* Ga1 Rh1 V6 (Pm3̄): DFT-r2SCAN heat of formation -0.31 eV/atom
* Mg1 O4 V2 (P1): r²SCAN+U density of states effective mass for electrons 7.8 mₑ, conduction-band effective DOS at 300 K 5.5e+20 cm⁻³, energy separation to the next conduction band of the same spin 0.03 eV, energy distance to the bottom of the conduction band of opposite spin 0.02 eV, m_h 17 mₑ, m_h* (DOS) 8.7 mₑ
* EuNi2P4 (Fddd): DFT-r2SCAN 5d orbital population per Eu atom (occupied states) 1.7, 4f orbital population per Eu atom (occupied states) 6.8, centre of gravity of the occupied Eu 4f states with respect to the Fermi energy -0.47 eV, 3d orbital population per Ni atom (occupied states) 8.9, centre of gravity of the occupied Ni 3d states with respect to the Fermi energy -2.55 eV, 3p orbital population per P atom (occupied states) 3.5
* Al1 Ir2 Mg4 Si1 (P6̄m2): DFT-r2SCAN R(450 nm) 49 %, R(550 nm) 45 %, R(633 nm) 45 %, R(650 nm) 47 %